- Ge3SiO8 in R-3: PBE formation energy -1.51 eV per atom